PdCu3, (100) film, about 7 Å thick, with Zn for the outermost Cu
functional: r2SCAN
DOS within ~0.2 eV of EF: 0.445 states/eV per atom

Bi2Ag5MgSe8 (space group I-4m2), well-separated dopants
functional: PET-OMat-S (machine-learned potential)
binding energy Eb of the defect pair (negative for attraction): -0.025 eV

Al4AgCu3O8 (space group R-3m)
functional: HSE06
ΔH_mix relative to CuAlO2 (R-3m) and AgAlO2 (R-3m): 11.99 meV/atom

FeZr2Sc (space group P4mm), neutral zirconium on the iron site (ZrFe), 32-atom simulation cell
functional: r2SCAN
average outward displacement of the defect's nearest neighbors: 0.195 angstrom
greatest distance moved by any host atom: 0.362 angstrom

ordered ScSe0.8S0.2 (space group Immm), neutral scandium vacancy (VSc) (site 3 of 3), 30-atom supercell, elemental reference states
functional: PBEsol
ΔEf: 0.94 eV

Ag2HgBr4 (space group I-42m), neutral Ar interstitial, 35-atom cell, from the pure elements
functional: r2SCAN
ΔEf: 0.61 eV

Pd4CuGaAs (space group P4/mmm), neutral Ga vacancy, 28-atom cell, from the pure elements
functional: PBEsol
ΔEf: 2.24 eV

Ba2SiSe4 (space group Ama2)
functional: GAM
calculated largest energy gap near the Fermi level: 2.508 eV
calculated energy gap between occupied and unoccupied states: 2.508 eV

W3TaS6Se2 (space group Pmm2), substitutional chlorine on the selenium site (ClSe), 1 out of 4
functional: HSE06+D3(BJ)
remark: doubtful: it includes the strain energy of another functional's geometry
substitutional energy: -0.64 eV

Ba2PbF6 (space group Immm), (001) surface, 12.8 Å film
functional: PBEsol+D3(BJ)
IP: 5.35 eV

CoCuAl (space group P21/m), (100) surface, 11.5 Å film
functional: r2SCAN
remark: doubtful: the cells may be in different spin or electronic states, so their differences needn't come from the stated change
work function: 4.36 eV

TiNb2Ru4Al (space group R-3m), neutral Ru vacancy (next to 3 Al, 4 Nb and 1 Ti), 32-atom cell, from the pure elements
functional: SevenNet-0 (machine-learned potential)
ΔEf: 1.60 eV